revPBE run on (001)-oriented fcc Pd surface, 5.9 Å film finished: density of states N(E) averaged over approximately EF ± 0.2 eV = 2.278 states/eV per atom
GGA-PBEsol run on Sr, (10-10) film, about 11 Å thick, with Mg for the outermost Sr finished: density of states N(E) averaged over approximately EF ± 0.2 eV = 1.293 states/eV per atom
GGA-PBEsol run on Ti3Co2NiSi3 [Amm2] finished: density of states N(E) averaged over approximately EF ± 0.2 eV = 0.747 states/eV per atom
DFT-LDA run on (11-20)-oriented ordered NiSb0.5As0.5 surface [P-6m2, hexagonal], 9.4 Å film finished: density of states N(E) averaged over approximately EF ± 0.2 eV = 0.632 states/eV per atom
r²SCAN+D3(BJ) run on SrAg2Si2 [I4/mmm], (100) surface, 6.6 Å film (remark: doubtful) finished: density of states N(E) averaged over approximately EF ± 0.2 eV = 0.322 states/eV per atom
PW91 run on (110)-oriented ordered TiGa0.5Al0.5 surface [Pmmm, orthorhombic], 11.6 Å film finished: density of states N(E) averaged over approximately EF ± 0.2 eV = 1.104 states/eV per atom
DFT-LDA run on (111)-oriented Nb surface [Im-3m, cubic], 5.6 Å film finished: density of states N(E) averaged over approximately EF ± 0.2 eV = 0.834 states/eV per atom
vdW-DF run on (001)-oriented PdSi surface [Pmmn, orthorhombic], 5.0 Å film finished: density of states N(E) averaged over approximately EF ± 0.2 eV = 0.408 states/eV per atom
r²SCAN+rVV10 run on Cu [Fm-3m], (110) surface, 8.8 Å film finished: density of states N(E) averaged over approximately EF ± 0.2 eV = 0.274 states/eV per atom
GGA-PBE run on (001)-oriented C49 ZrSi2 surface, 5.5 Å film finished: density of states N(E) averaged over approximately EF ± 0.2 eV = 0.518 states/eV per atom
r²SCAN run on (11-20)-oriented GeSi4C surface [P3m1, trigonal], 7.3 Å film finished: density of states N(E) averaged over approximately EF ± 0.2 eV = 0.173 states/eV per atom
GGA-PBEsol run on Pd4Co2Si3 [Amm2], (010) surface, 20.6 Å film finished: density of states N(E) averaged over approximately EF ± 0.2 eV = 0.624 states/eV per atom, spin polarisation near the Fermi level = -28.73 %, highest spin magnetic moment among all atomic sites = 0.761 μ_B
GGA-PBEsol run on (110)-oriented Al2CoPtRu2 surface [P4mm, tetragonal], 8.2 Å film finished: density of states N(E) averaged over approximately EF ± 0.2 eV = 1.016 states/eV per atom, spin polarisation near the Fermi level = 7.06 %, highest spin magnetic moment among all atomic sites = 1.294 μ_B
GGA-PBE run on (0001)-oriented C40 TaSi2 surface, 10.9 Å film finished: density of states N(E) averaged over approximately EF ± 0.2 eV = 0.701 states/eV per atom
AM05 run on (110)-oriented L10 NiFe surface, 7.0 Å film finished: density of states N(E) averaged over approximately EF ± 0.2 eV = 1.059 states/eV per atom, spin polarisation near the Fermi level = -66.05 %, highest spin magnetic moment among all atomic sites = 2.911 μ_B
DFT-LDA run on Ba2K5Sb3, (100)-oriented film, about 9 Å thick (on the ordered crystal's own axes), with Rb for the outermost K finished: density of states N(E) averaged over approximately EF ± 0.2 eV = 0.242 states/eV per atom